Simulation summary

- reaction Ru(cod)(CO)* → Ru(CO)* + cod* on Ru(0001), cod: 1,5-cyclooctadiene: rev-vdW-DF2 (remark: the barrier may be too low, as DFT didn't follow the whole path; DFT didn't follow the whole path) Ru-C bond length in the transition state (breaking bond) 2.93 Å, magnitude of the TS imaginary frequency with the slab atoms held fixed 44 cm-1, q_ads(TS), net Bader charge -0.52 e, ΔE_ZPE‡ for the forward reaction -0.16 eV
- reaction Ru(tmm)(CO)2* → Ru(CO)2* + tmm* on Ru/Si-terminated CsCl-type RuSi(110), tmm: trimethylenemethane: rev-vdW-DF2 (remark: close to its periodic image, so may depend on the cell's size) Ru-C bond length in the transition state (breaking bond) 2.85 Å, magnitude of the TS imaginary frequency with the slab atoms held fixed 54 cm-1, q_ads(TS), net Bader charge -1.09 e, ΔE_ZPE‡ for the forward reaction -0.02 eV
- the reaction Ru(cyclo[C(CHCH3)CHCHCHCH])* → Ru* + cyclo[C(CHCH3)CHCHCHCH]* on Al-terminated RuAl(100): rev-vdW-DF2 (remark: DFT didn't follow the whole path; the saddle is mainly another motion than the bond's breaking) Ru-C bond length in the transition state (breaking bond) 2.34 Å, magnitude of the TS imaginary frequency with the slab atoms held fixed 63 cm-1, q_ads(TS), net Bader charge -3.07 e, ΔE_ZPE‡ for the forward reaction -0.07 eV